DFT results

## GaSc₃InN₅ [No. 44]
r²SCAN results
formation energy from the elements: -1.29 eV/atom

## Cd4SeS2Te [Cm]
LDA results
remark: doubtful: it includes the strain energy of another functional's geometry
formation energy from the elements: -0.50 eV/atom